BaCaMn4As4 [No. 6], +2% equibiaxial strain in (001), other strain components zero by HSE06 → theoretical VBM–CBM gap 0.00 eV
strontium orthogermanate [No. 70], uniaxial [100] strain of +1.6%, laterally clamped by r²SCAN → theoretical VBM–CBM gap 4.04 eV